DFT results

intermetallic TiCoNiCu (Pmmm), gold on the copper site (Au(Cu)), 1 in 8 | HSE06 hybrid DFT | density of states N(E) averaged over approximately EF ± 0.4 eV: 0.223 states/eV per atom